Simulation summary

Calculations on the dissociation of adsorbed NiCl<sub>2</sub> into adsorbed NiCl and Cl on CH<sub>3</sub>CH(CH<sub>2</sub>)CH<sub>3</sub>-precovered Al/Ni-terminated NiAl(110) (3.2 CH<sub>3</sub>CH(CH<sub>2</sub>)CH<sub>3</sub>/nm²) (0.94 nm² of surface per periodic cell) with harmonic transition-state theory on r2SCAN+rVV10//rev-vdW-DF2 (remark: the same calculation in rev-vdW-DF2 missed its lab check on clean surfaces' barriers) yield a log10 of the reverse reaction rate per site in s⁻¹ at unit coverages and 300 °C of 6.8. Calculations on the Cl-loss step SiCl<sub>3</sub>N(C(CH<sub>3</sub>)(NCH<sub>3</sub>))(CH<sub>3</sub>)* → SiCl<sub>2</sub>N(C(CH<sub>3</sub>)(NCH<sub>3</sub>))(CH<sub>3</sub>)* + Cl* on the mixed Sc/Si-terminated ScSi(010) slab (axes c < a < b) with harmonic transition-state theory on r2SCAN+rVV10//rev-vdW-DF2 (remark: the same calculation in rev-vdW-DF2 missed its lab check on barriers; no saddle, as the path falls straight to the products; a reactant or product has no intact minimum) yield a log10 of the reverse reaction rate per site in s⁻¹ at unit coverages and 300 °C of -10.4. With harmonic transition-state theory on optB88-vdW//rev-vdW-DF2, we obtain for the reaction Pt(CH3)2(Cp)* → Pt(CH3)2* + (Cp)* on Si-terminated PtSi(011) (axes b < a < c) (remark: the same calculation in rev-vdW-DF2 missed its lab check on barriers; a pose with a barely broken bond is lower; the barrier may be too low, as DFT didn't follow the whole path) a log10 of the reverse reaction rate per site in s⁻¹ at unit coverages and 300 °C of 5.0. Calculations on the NbSi<sub>2</sub>(10-12) surface reaction SiH<sub>2</sub>Cl<sub>2</sub>* → SiH<sub>2</sub>Cl* + Cl* (Si-terminated slab, 13.7 at./nm² of preadsorbed Si) (1.53 nm² of surface per periodic cell) with harmonic transition-state theory on r2SCAN+rVV10//rev-vdW-DF2 (remark: the same calculation in rev-vdW-DF2 missed its lab check on clean surfaces' barriers; the surface itself rearranges; the layer has a lower arrangement that the search missed) yield a log10 of the reverse reaction rate per site in s⁻¹ at unit coverages and 300 °C of -3.2. With harmonic transition-state theory on optB88-vdW//rev-vdW-DF2, we obtain for the reaction Ir(MeCp)(chd)* + O* → Ir(MeCp)* + cyclo[CH(O)CHCH2CH2CHCH]* on Ir(100) (chd: 1,3-cyclohexadiene) (remark: the same calculation in rev-vdW-DF2 missed its lab check on barriers; the path may rise further; the barrier may be far too high, as the path may not begin at the reactant's lowest pose; only an estimate, as no saddle converged) a log10 of the reverse reaction rate per site in s⁻¹ at unit coverages and 300 °C of -5.8. With harmonic transition-state theory on r2SCAN+rVV10//rev-vdW-DF2, we obtain for the elementary step CCHCC* → CCHC* + C* on the Si-terminated HfSi(210) slab (lattice axes b < c < a) (remark: the same calculation in rev-vdW-DF2 missed its lab check on barriers; the surface itself rearranges) a log10 of the reverse reaction rate per site in s⁻¹ at unit coverages and 300 °C of 4.8. Calculations on acetylacetonate release SiCl<sub>3</sub>OC(CH<sub>3</sub>)(CHC(CH<sub>3</sub>)(O))* → acac* + SiCl<sub>3</sub>* on mixed Co/Si-terminated CoSi<sub>2</sub>(110) (acac: acetylacetonate) with harmonic transition-state theory on optB88-vdW//rev-vdW-DF2 (remark: the same calculation in rev-vdW-DF2 missed its lab check on barriers; only an estimate, as no saddle converged) yield a log10 of the reverse reaction rate per site in s⁻¹ at unit coverages and 300 °C of 2.2 and a log10 of the reaction probability per gas-surface collision at 300 °C of 0.0. Calculations on SiH<sub>3</sub>Cl(ad) → SiH<sub>2</sub>Cl(ad) + H(ad) on Co/Si-terminated CoSi(100) precovered with 8.5 × 10¹⁴ Cl atoms/cm² (1.17 nm² of surface per periodic cell) with harmonic transition-state theory on optB88-vdW//rev-vdW-DF2 (remark: the same calculation in rev-vdW-DF2 missed its lab check on clean surfaces' barriers; the surface itself rearranges; the layer rearranges into a higher form than its reference, and a lower one may exist) yield a log10 of the reverse reaction rate per site in s⁻¹ at unit coverages and 300 °C of 10.2. Calculations on Rh(chd)(ads) → Rh(cyclo[CH<sub>2</sub>CHCHCHCHCH])(ads) + H(ads) on Rh(100) (chd: 1,3-cyclohexadiene) with harmonic transition-state theory on RPBE//rev-vdW-DF2 (remark: a bond is so stretched that an adsorbate may be little more than its pieces) yield a log10 of the reverse reaction rate per site in s⁻¹ at unit coverages and 300 °C of 4.6. Calculations on the reaction Al(C<sub>2</sub>H<sub>5</sub>)<sub>2</sub>* + ZrBr<sub>4</sub>* → Al(C<sub>2</sub>H<sub>5</sub>)<sub>2</sub>Br* + ZrBr<sub>3</sub>* on Al-terminated D023-ZrAl<sub>3</sub>(110) with harmonic transition-state theory on optB88-vdW//rev-vdW-DF2 (remark: the same calculation in rev-vdW-DF2 missed its lab check on barriers; a reactant or product has no intact minimum) yield a log10 of the reverse reaction rate per site in s⁻¹ at unit coverages and 300 °C of 10.9. Calculations on the reaction Mo((CH3)3CNH2)((CH3)3CN)(NH)* → Mo((CH3)3CN)(NH)* + (CH3)3CNH2* on Mo/N-terminated β-Mo2N(001) with harmonic transition-state theory on r2SCAN+rVV10//rev-vdW-DF2 (remark: the same calculation in rev-vdW-DF2 missed its lab check on barriers; the program warned about an electronic state) yield a log10 of the reverse reaction rate per site in s⁻¹ at unit coverages and 300 °C of 3.2. With harmonic transition-state theory on optB88-vdW//rev-vdW-DF2, we obtain for CH<sub>3</sub>CH<sub>2</sub>OH* dissociation to CH<sub>2</sub>CH<sub>2</sub>OH* + H* on I/Mo(110) with 5.3 I atoms/nm² (1.12 nm² of surface per periodic cell) (remark: the same calculation in rev-vdW-DF2 missed its lab check on clean surfaces' barriers; the barrier may be too high, as the path starts above the reactants' lowest state) a log10 of the reverse reaction rate per site in s⁻¹ at unit coverages and 300 °C of 4.0 and a log10 of the reactive sticking coefficient at 300 °C, neglecting site blocking by the layer of -8.0. Calculations on CF<sub>2</sub>CCHC(CF<sub>2</sub>)O* → CFCCHC(CF<sub>2</sub>)O* + F* on Al/Cu-terminated θ-CuAl<sub>2</sub>(101) with harmonic transition-state theory on RPBE//rev-vdW-DF2 (remark: the surface itself rearranges) yield a log10 of the reverse reaction rate per site in s⁻¹ at unit coverages and 300 °C of -3.9. Calculations on the reaction SiH3CH3* → CH3* + SiH3* on Si-terminated tetragonal WSi2(112) precovered with 18.5 W per nm² (1.24 nm² cell) with harmonic transition-state theory on optB88-vdW//rev-vdW-DF2 (remark: the same calculation in rev-vdW-DF2 missed its lab check on clean surfaces' barriers; an adsorbed state may be short-lived; the layer is metastable; only an estimate, as no saddle converged; further bonds break past the saddle) yield a log10 of the reverse reaction rate per site in s⁻¹ at unit coverages and 300 °C of 4.4. Calculations on SiH<sub>2</sub>Cl<sub>2</sub>* → SiH<sub>2</sub>Cl* + Cl* on a RuSi(110) slab (CsCl type, Ru/Si-terminated) with a preadsorbed Si coverage of 14.4 nm⁻² (0.97 nm² of surface per periodic cell) with harmonic transition-state theory on rev-vdW-DF2 (remark: this method missed its lab check on clean surfaces' barriers; the surface itself rearranges) yield a log10 of the reverse reaction rate per site in s⁻¹ at unit coverages and 300 °C of 0.2. With harmonic transition-state theory on RPBE//rev-vdW-DF2, we obtain for the conversion of adsorbed HCOOH to adsorbed CHOH plus adsorbed oxygen on Ru(0001) covered beforehand by 0.6 p-cymene per nm² (1.59 nm² cell, cymene: p-cymene) (remark: an adsorbed state may be short-lived) a log10 of the reverse reaction rate per site in s⁻¹ at unit coverages and 300 °C of 4.7. Calculations on the reaction SiH2I2* → SiHI2* + H* on Ni-terminated δ-Ni2Si(100) (axes b < a < c) precovered with 2.9 PF3 per nm² (1.05 nm² cell) with harmonic transition-state theory on r2SCAN+rVV10//rev-vdW-DF2 (remark: the same calculation in rev-vdW-DF2 missed its lab check on clean surfaces' barriers; the layer rearranges into a higher form than its reference, and a lower one may exist) yield a log10 of the reverse reaction rate per site in s⁻¹ at unit coverages and 300 °C of 10.0 and a log10 of the reactive sticking coefficient at 300 °C, neglecting site blocking by the layer of 0.0. Calculations on the surface reaction SiH<sub>2</sub>Cl<sub>2</sub>* → SiH<sub>2</sub>Cl* + Cl* over Si-terminated TaSi<sub>2</sub>(10-12) with a preadsorbed Cl density of 9.2 per nm² (1.53 nm² of surface per periodic cell) with harmonic transition-state theory on optB88-vdW//rev-vdW-DF2 (remark: the same calculation in rev-vdW-DF2 missed its lab check on clean surfaces' barriers; the surface itself rearranges; the layer rearranges into a higher form than its reference, and a lower one may exist; an adsorbed state may be short-lived; the layer has a lower arrangement that the search missed; counts from the reactant's rearranged layer; the top may be too high, as its layer is in a higher form than the reactant's; may include a further rebuilding of the surface; the layer is metastable; only an estimate, as no saddle converged) yield a log10 of the reverse reaction rate per site in s⁻¹ at unit coverages and 300 °C of -3.4. Calculations on the reaction PtO(Cp)* → PtO* + (Cp)* on Pt(111) with harmonic transition-state theory on optB88-vdW//rev-vdW-DF2 (remark: the same calculation in rev-vdW-DF2 missed its lab check on barriers) yield a log10 of the reverse reaction rate per site in s⁻¹ at unit coverages and 300 °C of 4.2. Calculations on the SiHCl<sub>3</sub>* → SiHCl<sub>2</sub>* + Cl* reaction on dmap-precovered (1.9 dmap/nm²) NiSi(111) with Ni/Si termination (1.54 nm² cell, dmap: 1-dimethylamino-2-propoxide) with harmonic transition-state theory on RPBE//rev-vdW-DF2 (remark: the layer has a lower arrangement that the search missed; the saddle is mainly another motion than the bond's breaking) yield a log10 of the reverse reaction rate per site in s⁻¹ at unit coverages and 300 °C of -8.5. With harmonic transition-state theory on RPBE//rev-vdW-DF2, we obtain for the reaction H2* → 2 H* on Al-terminated RuAl(100) precovered with 5.6 I per nm² (1.07 nm² cell) a log10 of the reverse reaction rate per site in s⁻¹ at unit coverages and 300 °C of 2.8 and a log10 of the reactive sticking coefficient at 300 °C, neglecting site blocking by the layer of -11.8. Calculations on the Al(acac)(CH<sub>3</sub>)<sub>2</sub>* → Al(acac)(CH<sub>3</sub>)* + CH<sub>3</sub>* step on nickel (111) (acac: acetylacetonate) with harmonic transition-state theory on rev-vdW-DF2 (remark: this method missed its lab check on barriers; DFT didn't follow the whole path) yield a log10 of the reverse reaction rate per site in s⁻¹ at unit coverages and 300 °C of 4.4 and a log10 of the reaction probability per gas-surface collision at 300 °C of 0.0. With harmonic transition-state theory on RPBE//rev-vdW-DF2, we obtain for the reaction Al(hfac)(CH3)2* → Al(CH3)2* + hfac* on Cu(111) (hfac: hexafluoroacetylacetonate) (remark: only an estimate, as no saddle converged) a log10 of the reverse reaction rate per site in s⁻¹ at unit coverages and 300 °C of 0.2 and a log10 of the reaction probability per gas-surface collision at 300 °C of -35.1. Calculations on dissociation of adsorbed SiH<sub>2</sub>I<sub>2</sub> into SiH<sub>2</sub>I* and I* on Si-terminated MoSi<sub>2</sub>(112) (tetragonal phase) bearing 4.0 N(CH<sub>3</sub>)<sub>2</sub> per nm² (1.24 nm² of surface per periodic cell) with harmonic transition-state theory on RPBE//rev-vdW-DF2 (remark: the barrier may be too high, as the path starts above the reactants' lowest state; the surface itself rearranges; the layer rearranges into a higher form than its reference, and a lower one may exist; DFT didn't follow the whole path) yield a log10 of the reverse reaction rate per site in s⁻¹ at unit coverages and 300 °C of -6.8 and a log10 of the reactive sticking coefficient at 300 °C, neglecting site blocking by the layer of -29.5. Calculations on the reaction HCN* → CN* + H* on Si-terminated Mo3Si(110) precovered with 17.7 Si per nm² (1.35 nm² cell) with harmonic transition-state theory on rev-vdW-DF2 (remark: this method missed its lab check on clean surfaces' barriers; the surface itself rearranges; the layer rearranges into a lower form than its reference; the search may have missed a lower arrangement of the layer; the saddle is mainly another motion than the bond's breaking) yield a log10 of the reverse reaction rate per site in s⁻¹ at unit coverages and 300 °C of 5.7. Calculations on the reaction Al(iPr-amd)(C2H5)2* → Al(iPr-amd)(C2H5)* + C2H5* on Al-terminated Ni2Al3(10-11) (iPr-amd: N,N'-diisopropylacetamidinate) with harmonic transition-state theory on RPBE//rev-vdW-DF2 yield a log10 of the reverse reaction rate per site in s⁻¹ at unit coverages and 300 °C of -7.5 and a log10 of the reaction probability per gas-surface collision at 300 °C of -25.5. With harmonic transition-state theory on r2SCAN+rVV10//rev-vdW-DF2, we obtain for the reaction HfCp2N* + H* → HfCpN* + CpH* on Hf/N-terminated HfN(100) (remark: the same calculation in rev-vdW-DF2 missed its lab check on barriers; the saddle is only one stage's, and another may be higher; the barrier may be far too high, as the path may not begin at the reactant's lowest pose; DFT didn't follow the whole path) a log10 of the reverse reaction rate per site in s⁻¹ at unit coverages and 300 °C of -2.2. Calculations on SiBr<sub>2</sub>(CH<sub>3</sub>)<sub>2</sub>* → SiBr<sub>2</sub>CH<sub>3</sub>* + CH<sub>3</sub>* on W(110) with harmonic transition-state theory on RPBE//rev-vdW-DF2 (remark: the path may rise further; only an estimate, as no saddle converged; further bonds break past the saddle) yield a log10 of the reverse reaction rate per site in s⁻¹ at unit coverages and 300 °C of -4.6 and a log10 of the reaction probability per gas-surface collision at 300 °C of -12.7. With harmonic transition-state theory on r2SCAN+rVV10//rev-vdW-DF2, we obtain for the reaction Ti(N(CH3)2)3(NH2)(Cp)* → Ti(N(CH3)2)3(Cp)* + NH2* on N/Ti-terminated TiN(100) (remark: the same calculation in rev-vdW-DF2 missed its lab check on barriers) a log10 of the reverse reaction rate per site in s⁻¹ at unit coverages and 300 °C of 7.7. Calculations on dissociation of adsorbed CH into adsorbed C and H atoms on the Si/Ti-terminated Ti<sub>5</sub>Si<sub>3</sub>(0001) surface with harmonic transition-state theory on r2SCAN+rVV10//rev-vdW-DF2 (remark: the same calculation in rev-vdW-DF2 missed its lab check on barriers; run without spin, with rev-vdW-DF2's change with spin added; the program warned about an electronic state; an adsorbed atom has sunk below the surface) yield a log10 of the reverse reaction rate per site in s⁻¹ at unit coverages and 300 °C of -22.3. Calculations on Ta(CO)<sub>2</sub>(ads) → Ta(CO)(ads) + CO(ads) on ε-TaN(10-11) (N termination) with harmonic transition-state theory on RPBE//rev-vdW-DF2 (remark: a lower minimum than the products' lies just after the saddle) yield a log10 of the reverse reaction rate per site in s⁻¹ at unit coverages and 300 °C of 13.1. With harmonic transition-state theory on r2SCAN+rVV10//rev-vdW-DF2, we obtain for SiH<sub>3</sub>N(C(CH<sub>3</sub>)(NCH(CH<sub>3</sub>)<sub>2</sub>))(CH(CH<sub>3</sub>)<sub>2</sub>)* → SiH<sub>2</sub>N(C(CH<sub>3</sub>)(NCH(CH<sub>3</sub>)<sub>2</sub>))(CH(CH<sub>3</sub>)<sub>2</sub>)* + H* on Co(0001) (remark: the same calculation in rev-vdW-DF2 missed its lab check on barriers; the path may rise further; it probably has a faster way to split; only an estimate, as no saddle converged; further bonds break past the saddle) a log10 of the reverse reaction rate per site in s⁻¹ at unit coverages and 300 °C of -9.3 and a log10 of the reaction probability per gas-surface collision at 300 °C of -0.9.